Calculated properties

Q: What does DFT (r2SCAN) give for PbMg4S3Se2 in C2/m?
A: The electron effective mass is 0.51 m₀.

Task: estimate the DFT (PBEsol) result for orthorhombic SrCaHf₂O₆ in Pmc2₁.
Answer: shear modulus (VRH average) 94.03 GPa, aggregate Young's modulus Y (VRH) 236.7 GPa, Hill-averaged Poisson ratio 0.259, longitudinal acoustic velocity (polycrystalline average) 6.245 km s⁻¹ and aggregate shear-wave velocity VS 3.564 km s⁻¹

Task: estimate the hybrid DFT (HSE06) result for thortveitite-type Co₂As₂O₇.
Answer: calculated band gap Eg 3.65 eV

Q: What does DFT (r2SCAN) give for tetragonal In₂Al₃PAs₄ in I4̄m2 (at a pressure of 4 GPa) (remark: without LO-TO splitting)?
A: The highest Γ-point phonon frequency is 432 cm^-1.

Task: estimate the OFR2 result for tetragonal Ga₂AlNSb₂ in I4̄m2.
Answer: density of states within about 0.2 eV of the Fermi energy 0.361 states/eV per atom

Task: estimate the revTPSS result for cubic Ca₆SnPbNF in F4̄3m.
Answer: calculated minimum direct energy gap 0.196 eV

Task: estimate the SevenNet-0 (machine-learned potential) result for BeCdSn2SbAs3 in Cm (-2.4% biaxial strain in the (001) plane) (remark: without LO-TO splitting).
Answer: highest Γ-point phonon frequency 430 cm^-1

Task: estimate the hybrid DFT (HSE06) result for trigonal AlSnTe₃ in P3̄1m (-1% (0001) biaxial strain).
Answer: calculated minimum direct energy gap 1.388 eV

Task: estimate the r2SCAN+SOC result for orthorhombic Mg₂PtAg in Cmmm.
Answer: enthalpy of formation -0.52 eV per atom

Q: What does LC-ωPBE give for rhombohedral Sr₂ScNbO₆ in R3̄ (lattice parameters set to Sr₂ScBiO₆ values)?
A: The calculated band gap Eg is 9.97 eV.

Task: estimate the SevenNet-0 (machine-learned potential) result for orthorhombic Sc₄InN₅ in Immm.
Answer: shear modulus (VRH average) 97.32 GPa, aggregate Young's modulus Y (VRH) 249.2 GPa, Hill-averaged Poisson ratio 0.280, longitudinal acoustic velocity (polycrystalline average) 7.868 km s⁻¹, aggregate shear-wave velocity VS 4.347 km s⁻¹ and Debye temperature from elastic constants 634.2 K

Q: What does HSE12s give for rhombohedral HfSeH₂ in R3m?
A: The electron effective mass is 0.30 m₀.

Q: What does r2SCAN+SOC give for monoclinic TaNb₃Pt in Cm (remark: doubtful: it includes the strain energy of another functional's geometry)?
A: The enthalpy of formation is -0.26 eV per atom.

Experimentally, unstrained CsF (Fm-3m) has a density of 4.64 g/cm³ (single crystal).
Q: What does DFT (r2SCAN) give for NaCl-type CsF (+2.25% (001) biaxial strain)?
A: The D_calc is 4.484 g/cc, the mean nearest-neighbour (NN) spacing is 2.975 angstrom, the d_min(F–first shell) is 2.975 angstrom, the longest F–neighbour distance in the first coordination sphere is 3.075 angstrom and the (001) out-of-plane strain is -1.063 %.

Q: What does Stillinger-Weber (force field) give for HgZn4STe4 in R3m?
A: The elastic constant C44 is 20.51 GPa, the Hill-averaged Poisson ratio is 0.340, the longitudinal acoustic velocity (polycrystalline average) is 3.819 km s⁻¹, the aggregate shear-wave velocity VS is 1.879 km s⁻¹ and the Debye temperature from elastic constants is 208.5 K.

Q: What does DFT-LDA give for tetragonal RhCu₄Al₅ in P4/mmm (remark: doubtful: it includes the strain energy of another functional's geometry)?
A: The enthalpy of formation is -0.37 eV per atom.